## hydroxylated w-ZnO(0001) with a bridging OH coverage of 5.6 nm⁻², surface Zn atom (bonded to 3 O, and to O of the adsorbate; 1.2 Å below the adsorbate-free surface's top heavy atom) beside the adsorbed product of the step O-Sn(NMe2)3* + H2O → O-Sn(NMe2)2(OH)* + HNMe2 (earlier: Sn(NMe2)4 binds at O-H and loses NMe2 as HNMe2), coverage 0.92 per nm²
HSE06 ΔSCF on r²SCAN+rVV10 geometries results
remark: its lab check passed, but had no case like this; the slab has an unscreened polarization field; the slab's own field lowers the top's lines by roughly 0.2 eV against the substrate's; the product may have lower forms
Zn 2p3/2 core-level shift with respect to the substrate line: 0.11 eV